Relaxed structures from a DFT study of the gas-phase ligand exchange MoCp2Cl2 + Si2H6 → MoHCp2Cl + SiH3SiH2Cl

They can include metastable forms and fragments. Learned potentials proposed many of the starting structures.

The products' complex (10 C, 2 Cl, 16 H, 1 Mo and 2 Si atoms, singlet), relaxed in ωB97X-D3(BJ):
31
pbc="F F F"
Mo 0.447 -0.431 -0.637
C 0.128 0.903 -2.414
H -0.784 0.892 -3.008
C 0.405 1.79 -1.331
H -0.279 2.531 -0.924
C 1.714 1.52 -0.872
H 2.18 1.984 -0.006
C 2.285 0.469 -1.642
H 3.292 0.071 -1.54
C 1.299 0.103 -2.618
H 1.442 -0.617 -3.42
C -1.281 -1.858 -0.006
H -2.155 -1.534 0.553
C -0.087 -2.378 0.545
H 0.125 -2.455 1.608
C 0.832 -2.674 -0.498
H 1.817 -3.119 -0.379
C 0.168 -2.348 -1.728
H 0.56 -2.529 -2.725
C -1.131 -1.822 -1.425
H -1.893 -1.512 -2.138
Cl -2.619 2.65 0.984
Cl 1.403 -0.063 1.605
Si -1.008 2.533 2.296
H -1.156 3.694 3.214
H -0.806 0.399 0.057
H 0.214 2.737 1.495
Si -1.2 0.563 3.51
H -2.403 0.771 4.371
H -1.468 -0.622 2.667
H -0.039 0.352 4.407
